At the r²SCAN level, a Zn atom (bonded to 4 O; 3.27 Å from the defect) at interstitial H (charge +1; as a hydroxyl; nearest metals In at 2.6 Å, Ga at 2.7 Å, Zn at 2.7 Å, Zn at 2.8 Å and Ga at 3.0 Å) in a-InGaZnO4 (remark: not checked against measurements; a learned potential made the glass; without the cell's charged background, about 0.2 eV higher per unit of positive charge; with the core hole its sign may differ) shows an initial-state Zn 1s binding-energy shift (relative to its element's mean in the defect-free film) of 0.00 eV and an initial-state Zn 1s binding-energy shift (relative to the same atom without the defect) of 0.07 eV.